DFT results

With MACE-MPA-0 (machine-learned potential), we obtain for Ce$_3$SnO$_8$ (space group Pm$\bar{3}$m) a highest zone-center phonon frequency of the computed cell of 570.1 cm⁻¹.
With r2SCAN+D3(BJ), we obtain for Sc$_3$H$_2$FBr$_3$I$_3$ (space group Cm) a highest zone-center phonon frequency of the computed cell of 973.9 cm⁻¹ and a mixing energy relative to ScHBrI and ScFBrI in the R3m structure of -0.988 meV per atom.